DFT (r2SCAN) run on Al at the Σ7 (321)[-111] symmetric tilt grain boundary in fcc Ir, substituting on the most compressed Ir site, one solute atom per 0.83 nm² (remark: this method missed its lab check) finished: impurity segregation energy with respect to the substitutional position in bulk Ir (negative = attractive) = 0.16 eV
DFT (r2SCAN) run on Si at the coincidence interface between Ir(111) and bcc Ta(110), area per solute 0.77 nm², surface cell ratio 6:5, relative rotation 19.5°, residual Ta strain 0.8% / -1.3% (remark: not checked against measurements; an idealized interface, with no sites tried inside the Ta) finished: solute segregation energy to the lowest-energy site from a substitutional site in bulk Ir (negative if bound) = -0.25 eV